First-principles data

Q: What does r²SCAN+rVV10 give for Zn3AsTe2 [P1]?
A: The incompressibility is 53 GPa.

Task: estimate the DFT-r2SCAN result for Mg3Pt6Ga2Pb [I4/mmm].
Answer: incompressibility 80 GPa

Task: estimate the r²SCAN+U result for Li2Al2VO5 [P2/c].
Answer: incompressibility 164 GPa

Task: estimate the DFT-r2SCAN result for NaNb6O5(BO3)2 [P-3m1].
Answer: incompressibility 66 GPa

Q: What does DFT-r2SCAN give for CdP2 [Pna21]?
A: The incompressibility is 62 GPa.

Q: What does DFT-r2SCAN give for Sr4Zr2TiO8Se2 [Pc]?
A: The incompressibility is 87 GPa.

Q: What does DFT-r2SCAN give for Ti3Ga2N2 [P-3m1]?
A: The incompressibility is 167 GPa.

Task: estimate the r²SCAN+rVV10 result for BaLa2GeSe2 [P-3m1].
Answer: incompressibility 55 GPa

Q: What does r²SCAN+rVV10 give for Hg3CdSn4(BO3)8 [R-3]?
A: The incompressibility is 152 GPa.

Q: What does r²SCAN+rVV10 give for RbPt3In5Ga [Pmmn]?
A: The incompressibility is 43 GPa.

Q: What does DFT-r2SCAN give for YSnSi [Cmcm]?
A: The incompressibility is 73 GPa.

Task: estimate the DFT-r2SCAN result for RbLaThTiO6 [P4/nmm].
Answer: incompressibility 105 GPa

Task: estimate the DFT-r2SCAN result for SeO2 [Pbcm].
Answer: incompressibility 23 GPa

Task: estimate the r²SCAN+rVV10 result for Sc5Te7 [P21/m].
Answer: incompressibility 40 GPa

Q: What does r²SCAN+rVV10 give for BC18O2F15 [P-1]?
A: The incompressibility is 13 GPa.

Q: What does DFT-r2SCAN give for KHf2Ta7C9 [P4/mmm]?
A: The incompressibility is 187 GPa.

Task: estimate the DFT-r2SCAN result for Li2MgSiTe4 [Pc].
Answer: incompressibility 27 GPa

Task: estimate the r²SCAN+rVV10 result for AuZn4 [I4/m].
Answer: incompressibility 118 GPa

Q: What does r²SCAN+U give for T′-lanthanum copper oxide?
A: The incompressibility is 139 GPa.
When La2CuO4 (orthorhombic, Cmce) is measured, the bulk modulus is 150 GPa (powder, energy-dispersive synchrotron X-ray diffraction).

Q: What does DFT-PBEsol give for CaZr20Nb6N27 [Fm-3m]?
A: The incompressibility is 277 GPa.

Q: What does DFT-r2SCAN give for Sr6NbO8 [Fm-3m]?
A: The incompressibility is 94 GPa.

Q: What does DFT-r2SCAN give for BaLu2O4 [Pnma]?
A: The incompressibility is 135 GPa.

Q: What does DFT-PBEsol give for ScZr3Si4Te4 [P4mm]?
A: The incompressibility is 90 GPa.

Q: What does DFT-r2SCAN give for Li7Ti16N24 [Cmmm]?
A: The incompressibility is 215 GPa.